Calculated properties

1. orthorhombic Cs2Al2O7H6 (Aea2): r²SCAN volume per atom 12.9 Å^3/atom
2. cubic ordered Zn4As2.5P0.5 (F-43m): r²SCAN first-neighbor distance r(Zn–P) 2.32 Å, first-neighbor distance r(Zn–As) 2.40 Å